Calculated properties

With MEAM (force field), we obtain for MnFe2Ni2 [I4mm] a K_0 of 168 GPa. With PET-MAD-S 1.6 (machine-learned potential), we obtain for L10 PdAg a K_0 of 123 GPa. Calculations on Zn2Cd2S3Te [P3m1] with PET-MAD-S 1.6 (machine-learned potential) yield a K_0 of 57 GPa. Calculations on Li [Im-3m] with PBEsol yield a K_0 of 14 GPa. Measurements on it find a bulk modulus of 12 GPa (bcc).